First-principles data

1. ScAlN2 (space group Pmc21): r²SCAN (remark: signs depend on the cell's orientation) piezo constant e15 0.16 C/m², piezo constant e24 0.18 C/m², piezo constant e31 0.73 C/m², piezo constant e32 0.88 C/m², piezo constant e33 -3.20 C/m²
2. BaLaCrO4 (space group I4mm): r2SCAN+U and HSE06 (remark: signs depend on the cell's orientation) piezo constant e15 0.93 C/m², piezo constant e31 0.18 C/m², piezo constant e33 0.03 C/m²
3. wurtzite silicon carbide: r²SCAN (remark: signs depend on the cell's orientation) piezo constant e15 -0.02 C/m², piezo constant e31 -0.13 C/m², piezo constant e33 0.33 C/m²
4. Bi5CuS8 (space group C2): r²SCAN (remark: signs depend on the cell's orientation) piezo constant e34 0.08 C/m², piezo constant e36 -0.26 C/m²